First-principles data

| compound | space group | theory | formation energy referenced to the Cmmm phases of Mn2AlB2 and Cr2AlB2 [meV/atom] | Poisson's ratio (Voigt–Reuss–Hill average) | v_L (polycrystal) [km/s] | polycrystalline transverse sound velocity [km/s] | Debye temperature derived from elastic moduli [K] |
|---|---|---|---|---|---|---|---|
| Al2B4CrMn3 | Cm, No. 8 | DFT-PBEsol | 0.629 | 0.211 | 9.020 | 5.462 | 866.9 |